Calculated properties

At the r2SCAN+rVV10 level, P42/nmc-phase ZrO2 whose cation sites are 6.25% Sr and whose O sites are 3.12% vacant, the vacancies compensating the dopant (film constrained in plane to the (111) net of the polar phase, biaxially strained by +2%, own lowest-energy orientation, alloy modeled by one Zr30Sr2O62 SQS) shows a mean bond length at O sites of 2.155 Å.

According to r2SCAN+rVV10//rev-vdW-DF2, dissociation of adsorbed Cu(acac)2 into Cu(CH3C(O)CHC(CH2)O)(acac)* and H* over Al-terminated θ-CuAl2(001) at a precoverage of 1.6 CH3CH(CH2)CH3 per nm² (1.83 nm² cell, acac: acetylacetonate) (remark: the same calculation in rev-vdW-DF2 missed its lab check on clean surfaces' barriers; the surface itself rearranges; counts from the reactant's rearranged layer; the clean surface was searched harder than the layer; the clean surface's value is doubtful) has a difference in gas-referenced transition-state energy between the covered and clean surfaces (covered − clean) of -0.54 eV.

According to rev-vdW-DF2, the band of the bend of IrH bonded to 9 Ir (the lower in wavenumber of 2 such; one mode per cell) at the reacting site before the step Br* + H* → HBr (earlier: HBr dissociates at a bond to H) on clean (111) surface of iridium (1.0 nm² per periodic cell) (remark: not checked against measurements) has an IIR per cell (E ⊥ surface) of 0.0 km/mol.

According to ωB97M-V//r2SCAN+rVV10, H2Se precursor or reactant on an unpassivated monoclinic HfO2(-111) surface (undissociated, 0.76 molecules/nm²) (remark: not checked against measurements; at best metastable, as a reacted form is lower in r2SCAN+rVV10) has an E_slab+ads − E_slab − E_ads,free of -0.67 eV.